Calculations on monoclinic FeCo3Au3 [Cm] (-1.5% uniaxial strain parallel to [100]) with EAM (force field) yield a volume per atom of 13.6 Å3/atom.